First-principles data

CCSD(T)//PBE0-D3(BJ) predicts that the gas-phase reaction [InH3]2 → 2 InH3 (remark: not checked against measurements) has a 298 K dissociation enthalpy of 97.3 kJ mol⁻¹.

ωB97M(2)//PBE0-D3(BJ) predicts that the gas-phase reaction [SnF2]2 → 2 SnF2 has a 298 K dissociation enthalpy of 155.1 kJ mol⁻¹.

ωB97M(2)//PBE0-D3(BJ) gives the gas-phase reaction [CdEt2]2 → 2 CdEt2 (remark: not checked against measurements; the dimer is a loose pair) a 298 K dissociation enthalpy of 29.7 kJ mol⁻¹.

rev-vdW-DF2//PBE0-D3(BJ) predicts that the gas-phase reaction B2H6 → 2 BH3 (remark: not checked against measurements) has a Δ_dissH(298 K) of 177.2 kJ mol⁻¹.

PBE0-D3(BJ) gives the gas-phase reaction [Ba(NMe2)2]2 → 2 Ba(NMe2)2 (remark: not checked against measurements) a 298 K dissociation enthalpy of 204.1 kJ mol⁻¹ and a ΔrS(298 K, 1 bar) of 197 J/(mol K).

ωB97M-V//PBE0-D3(BJ) gives the gas-phase reaction [Cu(NEt2)]2 → 2 Cu(NEt2) (remark: not checked against measurements; unsure, as CCSD(T) disagrees) a 298 K dissociation enthalpy of 246.0 kJ mol⁻¹, a Gibbs free energy of reaction at 298 K and 1 bar of 188 kJ mol⁻¹, a Gibbs free energy of reaction at 500 K and 1 bar of 148 kJ mol⁻¹ and a Gibbs free energy of reaction at 700 K and 1 bar of 108 kJ mol⁻¹.

r²SCAN-D4//PBE0-D3(BJ) gives the gas-phase reaction [Zn(OtBu)2]2 → 2 Zn(OtBu)2 (remark: not checked against measurements) a 298 K dissociation enthalpy of 169.6 kJ mol⁻¹.

PBE0-D3(BJ) predicts that the gas-phase reaction [Mg(iPr)2]2 → 2 Mg(iPr)2 (remark: not checked against measurements) has a 298 K dissociation enthalpy of 120.7 kJ mol⁻¹ and a ΔrS(298 K, 1 bar) of 195 J/(mol K).